Within DFT-PBEsol, a (100)-oriented MnGaGe surface (space group I4/mmm, No. 139) (thickness t = 7.8 Å) is found to have an average DOS within approximately ±0.2 eV of the Fermi level of 0.538 states/eV per atom and a largest atomic spin magnetic moment of 2.746 Bohr magnetons.

A (001) film of Ca4Sn2N (about 7 Å thick (on the ordered crystal's own axes)) was studied in DFT-PBEsol, where its WF equals 3.26 eV.